First-principles data

DFT (PBEsol) gives a sheet of AlBN₂ an ionization potential (IP) of 5.32 eV.

r2SCAN meta-GGA predicts that a sheet of ordered GaTe₀.₅Se₀.₅ (Cm) (layer count 1) (remark: doubtful: it includes the strain energy of another functional's geometry) has an E_form of -0.54 eV per atom.

DFT-LDA gives a sheet of ordered WS₁.₅Se₀.₅ (Cm) (layer count 1) (remark: doubtful) an electron affinity (EA) of 3.81 eV.

PET-OMAD-S (machine-learned potential) gives CsRb₂Sn₃I₉ (cesium rubidium tin iodide) (P3̄m1) a frequency of the highest optical mode at Γ in the computed cell of 130.8 cm^-1.

r2SCAN meta-GGA predicts that a (10-10) film of intermetallic TaW₂ (~8 Å thick ({211} of the parent cubic lattice), outermost W replaced by Re) has a work function of 4.72 eV.

SevenNet-l3i5+D3(BJ) (machine-learned potential) predicts that a sheet of α-GaTe (2 monolayers) has a cleavage energy of 0.33 J m-2.

DFT (PBEsol) gives a polar orthorhombic HfO₂(100) slab (Pca2₁) (10.4 Å thick) an ionization potential (IP) of 7.20 eV.

DFT (PBE) gives Cr substituting for Fe in FePd4 (R-3m) (25% Cr) a DOS near EF (about ±0.4 eV) of 1.285 states/eV per atom, an electron spin polarization in an energy window around EF of -3.44 %, a net spin magnetic moment per cell of 13.26 μB and a largest on-site spin moment of 3.029 μB.

DFT (PBE) gives the (11-20) surface of SrCd2Sb2 (P-3m1) (9.6 Å film) a γ_surf of 0.43 J m-2.

Experimentally, BiFeO3 (R3c) has an ordered moment of 3.8 μB (for Fe, approximate). WC gives rhombohedral BiFeO₃ a largest on-site spin moment of 3.707 μB.

DFT-LDA predicts that an ordered Ge₀.₄Si₀.₆(001) slab (C2/m) (5.3 Å slab, dangling bonds saturated with H) has an ionization potential (IP) of 5.16 eV.

DFT (PBE) gives intermetallic K₂Ba₃Sr₂Ca (R3m) a DOS near EF (about ±0.4 eV) of 1.436 states/eV per atom and a formation energy referenced to the R3m phases of K₂Ba₃Sr₃ and K₂Ba₃Ca₃ of 8.346 meV atom⁻¹.

LAK predicts that bismuth incorporated on the tin sublattice (Bi_Sn) in K₂Sn₂O₃ (potassium tin oxide) (I2₁3) (1 out of 8) (remark: doubtful) has a net spin magnetic moment per cell of 0.926 μB and a largest on-site spin moment of 0.278 μB.

PET-MAD-S 1.6 (machine-learned potential) predicts that B substituting for C (site 2 of 2) in Si2CGe (P3m1) (1 in 8) has a ΔE_sub of -0.62 eV.

r2SCAN meta-GGA predicts that an ordered W₀.₅Mo₀.₅Si₂(010) slab (Cmmm) (11.7 Å thick) has an average nearest-neighbor distance ⟨dNN⟩ of 2.541 Å, a z_max − z_min of the slab's atomic positions of 10.20 Å and a minimum interatomic distance of 2.492 Å.

Experimentally, the (10-10) surface of Ru (P63/mmc) has a work function of 4.6 eV (single crystal, (10-10) face, recommended from several methods). DFT-LDA predicts that a hcp Ru(101̄0) slab (P6₃/mmc) (11.6 Å thick) has a work function of 5.15 eV.

MACE-MPA-0+D3(BJ) (machine-learned potential) predicts that arsenic incorporated on the selenium sublattice (As_Se) (site 4 of 7) in In₇GaTeSe₇ (P3m1) (1 out of 28) has a ΔE_sub of 1.45 eV.

optB88-vdW predicts that the (110) surface of Ta2O5 (Cmmm) (11.1 Å film) has an ionization potential (IP) of 6.49 eV.

DFT (PBE) gives Cd₂HfSiO₆ (Cm) (remark: doubtful: the cell and its end members may not have kept one structure) a formation energy referenced to the Cm phases of CdHfO₃ and CdSiO₃ of 47.85 meV atom⁻¹.

r2SCAN+D3(BJ)-ATM predicts that the (010) surface plane of Na₅LiC₆ (sodium lithium carbide) (Imm2) (18.2 Å thick) has a γ_surf of 0.54 J m-2.

PET-MAD-S 1.6 (machine-learned potential) predicts that SnGeSTe (Cm) (remark: without LO-TO splitting) has a highest-frequency Γ mode without LO–TO splitting of 226 cm^-1.

DFT (PBEsol) predicts that lead incorporated on the platinum sublattice (Pb_Pt) in intermetallic PtNi₃Al₄ (C2/m) (1 out of 4) has a DOS near EF (about ±0.4 eV) of 0.351 states/eV per atom.

PET-OMAD-S (machine-learned potential) gives phosphorus incorporated on the selenium sublattice (P_Se) in Cd₃HgSeTe₃ (R3m) (1 out of 4) a ΔE_sub of 1.27 eV.

DFT-LDA gives an In₃Al₂P₄As(112̄0) slab (R3m) (8.1 Å thick) a γ_surf of 0.78 J m-2.